Computed values

Calculations on an O atom (bonded to 3 Ga at 1.84 to 1.86 Å) in low-density a-InGaZnO4 model with ρ = 5.53 g·cm⁻³ (defect-free, melt-quenched sample 1) with r2SCAN with semicore states (remark: such values missed their lab check; a learned potential made the glass) yield a quadrupole coupling C_Q of ¹⁷O of 5.00 MHz.